Simulation summary

## TiN (100) on a Ba₃P₁₄ (011) substrate
r²SCAN+rVV10 results
minimum interfacial distance: 2.58 Å
interface dipole potential: -0.417 eV